| Formula | Symmetry | Method | Average of the 5 shortest interatomic distances from the Ta site [angstrom] |
|---|---|---|---|
| Ta3W3C5 | Cm | r²SCAN | 2.207 |
| HfZrTa2O8 | Pm | GGA-PBEsol | 2.071 |